Simulation summary

Within r2SCAN with half a core hole, an O atom (neighbours Ga at 1.82 Å (which has 4 O), Ga at 1.84 Å (5 O), Zn at 2.10 Å (4 O)) in amorphous-phase InGaZnO4 (pristine, quenched model 2, 1 eV broadening, energies calibrated against the measured ZnO peak) (remark: such values missed their lab check; a learned potential made the glass) is found to have an O K-edge absorption threshold (taken at a cross-section of 0.25 Mb) of 532.70 eV, an absorption-weighted mean photon energy ⟨E⟩ at the O K edge from 528 to 548 eV of 538.92 eV, an E_peak (O K-edge XAS, peak 1 of 3) of 535.2 eV, an energy of the 2nd of 3 peaks in the O K-edge XANES of 537.8 eV and an O K-edge photoabsorption peak location (no. 3 of 3) of 539.6 eV.